reaction PtCl2(CO)2* + Si* → PtCl(CO)2* + SiCl* on Si-terminated PtSi(011) (axes b < a < c) by harmonic transition-state theory on optB88-vdW//rev-vdW-DF2 (remark: the same calculation in rev-vdW-DF2 missed its lab check on barriers; a bond is so stretched that an adsorbate may be little more than its pieces; the saddle has no imaginary mode on a rigid slab) → log10 kb (s⁻¹ per site, unit coverages) at 300 °C 1.9